{"compound": "Hf2CN", "space_group": "P4/mmm", "method": "GGA-PBE", "remark": "doubtful: it includes the strain energy of another functional's geometry", "enthalpy of mixing ΔH_mix from the Fm-3m end members HfN and HfC [meV/atom]": -68.38}